Simulation summary

CHOH* → CH* + OH* on Si-terminated Mo3Si(110) by r2SCAN+rVV10//rev-vdW-DF2 (remark: the same calculation in rev-vdW-DF2 missed its lab check) → reaction barrier measured from the adsorbed reactant 0.48 eV
dissociation of adsorbed MoO2Cl2 into adsorbed MoO2Cl and Cl on NH-precovered Mo(110) (7.1 NH per nm²), in-plane cell area 1.12 nm² by r2SCAN+rVV10//rev-vdW-DF2 (remark: the same calculation in rev-vdW-DF2 missed its lab check on clean surfaces' barriers; the layer rearranges into a higher form than its reference, and a lower one may exist; an adsorbed state may be short-lived; it may split as it lands; the layer has a lower arrangement that the search missed; the search may have missed a lower arrangement of the layer) → reaction barrier measured from the adsorbed reactant 0.27 eV
dissociation of adsorbed HCO into adsorbed CO and an adsorbed H atom on Si-terminated IrSi(011) (axes b < a < c) by rev-vdW-DF2 (remark: this method missed its lab check) → reaction barrier measured from the adsorbed reactant 0.98 eV
SiF2CH3* → SiFCH3* + F* step on the Ni-terminated δ-Ni2Si(100) slab (axes b < a < c) by rev-vdW-DF2 (remark: this method missed its lab check) → reaction barrier measured from the adsorbed reactant 0.86 eV
splitting of surface-bound PF into adsorbed fluorine and phosphorus atoms on Co(0001) by optB88-vdW//rev-vdW-DF2 (remark: the same calculation in rev-vdW-DF2 missed its lab check) → reaction barrier measured from the adsorbed reactant 0.70 eV
decomposition of chemisorbed or physisorbed CH3CH(C)CH3 to surface-bound CH3C(C)CH3 and H on Al/Ni-terminated NiAl(110) by rev-vdW-DF2 (remark: this method missed its lab check) → reaction barrier measured from the adsorbed reactant 0.77 eV
reaction Al(Me-amd)(CH3)* → Al(Me-amd)* + CH3* on Ru(10-11), Me-amd: N,N'-dimethylacetamidinate by optB88-vdW//rev-vdW-DF2 (remark: the same calculation in rev-vdW-DF2 missed its lab check) → reaction barrier measured from the adsorbed reactant 0.59 eV
the reaction SiCl2N(CH3)2* → SiClN(CH3)2* + Cl* on Si-terminated C49-TiSi2(021) (axes a < c < b) by r2SCAN+rVV10//rev-vdW-DF2 (remark: the same calculation in rev-vdW-DF2 missed its lab check; the barrier may be too low, as DFT didn't follow the whole path) → reaction barrier measured from the adsorbed reactant 0.10 eV
MoO(NH3)Cl* → MoO(NH3)* + Cl* on the Mo/N-terminated β-Mo2N(001) surface by r2SCAN+rVV10//rev-vdW-DF2 (remark: the same calculation in rev-vdW-DF2 missed its lab check) → reaction barrier measured from the adsorbed reactant 0.75 eV
the reaction SiH4* → SiH3* + H* on Si-terminated tetragonal MoSi2(112) precovered with 7.3 O per nm², 1.24 nm² cell by r2SCAN+rVV10//rev-vdW-DF2 (remark: the same calculation in rev-vdW-DF2 missed its lab check on clean surfaces' barriers; the surface itself rearranges; the layer rearranges into a lower form than its reference; the layer has a lower arrangement that the search missed; counts from the reactant's rearranged layer; may include a further rebuilding of the surface) → reaction barrier measured from the adsorbed reactant 0.80 eV, reverse barrier height, Eb,rev, from products at infinite separation on the surface 2.14 eV
reaction chd* → cyclo[CH2CHCHCHCHCH]* + H* on Al-terminated Al3Ti(110), chd: 1,3-cyclohexadiene by RPBE//rev-vdW-DF2 (remark: the reactant is unbound in this method, so this means little) → reaction barrier measured from the adsorbed reactant 1.04 eV
the reaction SiI3CH3* → SiI2CH3* + I* on Cu(111) by r2SCAN+rVV10//rev-vdW-DF2 (remark: the same calculation in rev-vdW-DF2 missed its lab check) → reaction barrier measured from the adsorbed reactant 0.06 eV, energy of the activated complex relative to the reactant in the gas phase -1.09 eV